{"compound": "rhombohedral La₈AsTe₄S₃", "space_group": "R3̄m, No. 166", "system": "O_S center, 1 in 6", "method": "r²SCAN", "unit-cell parameter a [angstrom]": 8.646, "unit-cell edge length c [angstrom]": 22.00, "doped-site bond distance d_avg, averaged over the 6 nearest neighbours [angstrom]": 2.752, "volume change per atom [%]": -2.003}
{"compound": "cubic WMn₂", "space_group": "Fd3̄m, No. 227", "method": "HSEsol", "D(E) averaged from about 0.4 eV below to about 0.4 eV above EF [states/eV per atom]": 0.846}
{"compound": "Mg3HfTi2N6", "space_group": "C2/m", "method": "LAK", "remark": "doubtful", "me* [mₑ]": 0.48}
{"compound": "hexagonal ZrWMo₂S₈", "space_group": "P6̄m2, No. 187", "system": "Va_Mo (q = 0) center, 36-atom cell, from the pure elements", "method": "r2SCAN+rVV10", "E_form [eV]": 6.18}
{"compound": "tetragonal La₂Ni₃Zn₅", "space_group": "P4̄m2, No. 115", "system": "Niᵢ (q = 0) center, 30-atom cell", "method": "GGA-PBEsol", "D(E) averaged from about 0.4 eV below to about 0.4 eV above EF [states/eV per atom]": 0.616}
{"compound": "(010)-oriented monoclinic Na₂HOBr surface", "space_group": "P2₁/m, No. 11", "system": "5.6 Å film", "method": "HSE", "surface energy σ [J/m²]": 0.33}
{"compound": "trigonal CaMgTe₂O₈", "space_group": "P3̄m1, No. 164", "method": "MACE-MPA-0+D3(BJ) (machine-learned potential)", "elastic stiffness constant C11 [GPa]": 133.2, "elastic stiffness constant C12 [GPa]": 77.10, "elastic stiffness constant C13 [GPa]": 41.41, "elastic stiffness constant C33 [GPa]": 85.48, "elastic stiffness constant C44 [GPa]": -7.98, "maximum zone-centre phonon frequency ω_max of the modelled cell [cm-1]": 822.0}
{"compound": "2H-BaNiO3", "space_group": "P63/mmc", "system": "Ca substituting for Ba, 1 in 6", "method": "HSE", "calculated widest band gap in the vicinity of the Fermi level [eV]": 3.266, "calculated electronic gap between occupied and empty levels [eV]": 3.266}
{"compound": "hexagonal KAuCl₂", "space_group": "P6₃/mmc, No. 194", "method": "r²SCAN", "unit-cell parameter a [angstrom]": 4.866, "unit-cell edge length c [angstrom]": 14.63}
{"compound": "(101̄0)-oriented rhombohedral Sc₄IrCu₂Al surface", "space_group": "R3̄m, No. 166", "system": "4.0 Å film", "method": "HISS", "remark": "doubtful: it includes the strain energy of another functional's geometry", "surface energy σ [J/m²]": 1.64}
{"compound": "hexagonal Zr₂Sn", "space_group": "P6₃/mmc, No. 194", "system": "Hf_Zr center (11-fold site), 1 in 24", "method": "r2SCAN+SOC", "D(E) averaged from about 0.4 eV below to about 0.4 eV above EF [states/eV per atom]": 0.562}
{"compound": "Zr2Cu", "space_group": "I4/mmm", "system": "(110) surface, 4.5 Å film", "method": "EAM (force field)", "surface energy σ [J/m²]": 1.26}